Computed values

DFT (PBE) predicts that HfTiZr2O8 in P-42m (remark: doubtful: the cell and its end members may not have kept one structure) has a ΔE_mix vs. Pban HfZrO4 and Pban TiZrO4 of -9.740 meV per atom.